[DFT-PBE] AgSnSe2 (silver tin diselenide) (No. 166), (11-20) surface plane, 8.1 Å film: conduction band minimum below the vacuum level = 4.67 eV
[DFT-PBE] ScInAlN3 (No. 156), (11-20) surface plane, 6.3 Å film: conduction band minimum below the vacuum level = 4.32 eV
[DFT (LDA)] Ge8S2Te5Se, two-dimensional (2D) nanosheet (remark: doubtful): conduction band minimum below the vacuum level = 3.66 eV
[hybrid DFT (HSE06)] Hg2SSe (No. 8), (010) surface plane, 10.6 Å film: conduction band minimum below the vacuum level = 4.52 eV
[HSE06@PBE] BeZnO2 (No. 122), (110) surface plane, 7.6 Å film: conduction band minimum below the vacuum level = 3.34 eV
[HSE06@PBE] N-phase sodium niobate, (11-20) surface plane, 11.0 Å film: conduction band minimum below the vacuum level = 3.25 eV
[DFT (LDA)] TiS2 (P63/mmc), sheet, 1 layer: conduction band minimum below the vacuum level = 6.24 eV
[DFT (LDA)] wurtzite gallium phosphide, (11-20) surface plane, 3.8 Å film: conduction band minimum below the vacuum level = 4.11 eV [expt.: GaP (cubic, F-43m): electron affinity 3.8 eV]
[DFT (LDA)] TlNaF2 (No. 166), (11-20) surface plane, 3.5 Å film: conduction band minimum below the vacuum level = 1.90 eV
[DFT-PBEsol] GaAlNAs (No. 156), (11-20) surface plane, 3.5 Å film: conduction band minimum below the vacuum level = 3.21 eV
[HSE06+D3(BJ)] chalcopyrite CuGaSe2 (I-42d), (110) surface, 8.0 Å film: conduction band minimum below the vacuum level = 3.88 eV [expt.: CuGaSe2 (I-42d): electron affinity 4 eV]
[DFT-PBE] beta-germanium nitride, (0001) surface plane, 4.7 Å film: conduction band minimum below the vacuum level = 5.77 eV
[HSE06@PBE] Pb5S4Se (No. 12), (100) surface plane, 18.5 Å film (remark: doubtful: the step to a band edge, which was taken from another method's bands, may not hold here): conduction band minimum below the vacuum level = 3.73 eV
[HSE03] La4N2S3 (Pnnm), (100) surface, 13.6 Å film (remark: doubtful: the cells may differ in a second way, such as a distortion that only some of them made, so their differences needn't come from the stated change): conduction band minimum below the vacuum level = 2.43 eV
[DFT-PBEsol] o-hafnium oxide (No. 29), (010) surface plane, 10.0 Å film: conduction band minimum below the vacuum level = 3.47 eV [expt.: HfO2 (phase not stated): electron affinity 2.7 eV]
[HSE06@PBE] CdZnSSe (R3m), (11-20) surface, 12.0 Å film: conduction band minimum below the vacuum level = 3.90 eV
[DFT (r2SCAN)] Zn3SeTe2 (P3m1), (11-20) surface, 4.3 Å film: conduction band minimum below the vacuum level = 2.87 eV
[PBE0@PBE] α-quartz silica, (0001) surface plane, 12.9 Å film: conduction band minimum below the vacuum level = 3.83 eV [expt.: SiO2 (amorphous): electron affinity 0.9 eV (300 K, approximate)]
[r²SCANh] Sc2AlN3 (No. 139), (110) surface plane, 4.4 Å film: conduction band minimum below the vacuum level = 1.83 eV
[DFT-PBE] marcasite iron disulfide (No. 58), (010) surface plane, 13.5 Å film (remark: doubtful): conduction band minimum below the vacuum level = 4.71 eV
[DFT-PBE] As2Te3, sheet: conduction band minimum below the vacuum level = 4.21 eV
[vdW-DF-cx] Sn2PtS2Se4 (Cm), sheet, 2 layers (remark: doubtful): conduction band minimum below the vacuum level = 5.04 eV
[DFT (LDA)] GaAlN2 (No. 166), (11-20) surface plane, 7.3 Å film: conduction band minimum below the vacuum level = 4.73 eV
[DFT-PBE] GaAlPSb (No. 160), (11-20) surface plane, 6.2 Å film: conduction band minimum below the vacuum level = 4.84 eV
[DFT-PBEsol] MgLa2TiO6 (R-3), (11-20) surface, 11.1 Å film: conduction band minimum below the vacuum level = 2.87 eV
[DFT-PBE] AlP, (110) film, about 10 Å thick, with N for the outermost P: conduction band minimum below the vacuum level = 4.58 eV
[hybrid DFT (HSE06)] Ge3H, two-dimensional (2D) nanosheet, with Br for the outermost H: conduction band minimum below the vacuum level = 5.21 eV
[rev-vdW-DF2] corundum-type gallium oxide, (0001) surface plane, 9.0 Å film: conduction band minimum below the vacuum level = 4.32 eV [expt.: Ga2O3 (β): electron affinity 4 eV (bulk)]
[DFT (r2SCAN)] SnCdSeTe (No. 160), (11-20) surface plane, 8.5 Å film: conduction band minimum below the vacuum level = 3.81 eV
[DFT (r2SCAN)] CdMgTe2 (P3m1), (11-20) surface, 7.0 Å film: conduction band minimum below the vacuum level = 3.34 eV
[DFT-PBEsol] SnS2 (tin disulfide), two-dimensional (2D) nanosheet: conduction band minimum below the vacuum level = 5.30 eV
[DFT-PBEsol] In3Ga3S2Se4, two-dimensional (2D) nanosheet (remark: doubtful): conduction band minimum below the vacuum level = 4.24 eV